First-principles data

Calculations on Al₆IrRuFe₄ in I4/mmm with PBEsol+SOC (remark: doubtful: the cell and its end members may not have kept one structure) yield a mixing energy relative to Fe₂IrAl₃ and Fe₂RuAl₃ in the P4/mmm structure of -7.633 meV/atom.